In2GaAsSb2 (Pmn21, No. 31) / PET-OMat-S (machine-learned potential) / lowest zone-centre optic mode frequency (negative when imaginary) 31.79 cm^-1
calcium magnesium hafnium phosphide (CaMgHf2P4) (P4/mmm, No. 123) / MACE-MPA-0 (machine-learned potential) / lowest zone-centre optic mode frequency (negative when imaginary) 45.49 cm^-1
yttrium indium nitride (Y2InN3) (P-3m1, No. 164), at 10 GPa / DFT (r2SCAN) / lowest zone-centre optic mode frequency (negative when imaginary) 112.2 cm^-1 / mean electronic dielectric constant ε∞ 7.846
CsPbI3 (Pm-3m), on the lattice of CsPbBr3 / DFT-PBE / lowest zone-centre optic mode frequency (negative when imaginary) 16.60 cm^-1
FeCoPdNi intermetallic (Pmm2, No. 25) / MACE-MPA-0 (machine-learned potential) / lowest zone-centre optic mode frequency (negative when imaginary) 88.87 cm^-1
B2NAs (P-6m2, No. 187) / rev-vdW-DF2 / lowest zone-centre optic mode frequency (negative when imaginary) -274.1 cm^-1
tin silicide (SnSi7) (P-43m, No. 215), -0.5% biaxial strain in the (001) plane / DFT-PBE / lowest zone-centre optic mode frequency (negative when imaginary) 94.82 cm^-1
silver manganese silicide (Ag2MnSi) (Fm-3m, No. 225) / PET-OMat-S (machine-learned potential) / lowest zone-centre optic mode frequency (negative when imaginary) 108.9 cm^-1
AlGaP2 (P-4m2), -2.25% uniaxial strain along [110] / GFN1-xTB (tight binding) / lowest zone-centre optic mode frequency (negative when imaginary) 104.7 cm^-1
thallium hexachlorostannate (Fm-3m, No. 225), at 1 GPa / CHGNet 0.3.0 (machine-learned potential) / lowest zone-centre optic mode frequency (negative when imaginary) -42.19 cm^-1
cubic lutetium dihydride, -2% biaxial strain in the (001) plane / PET-OMat-S (machine-learned potential) / lowest zone-centre optic mode frequency (negative when imaginary) 1005 cm^-1
indium gallium nitride (InGaN2) (P-4m2, No. 115), +1% biaxial strain in the (001) plane, other dimensions held / PET-OMAD-S (machine-learned potential) / lowest zone-centre optic mode frequency (negative when imaginary) 142.2 cm^-1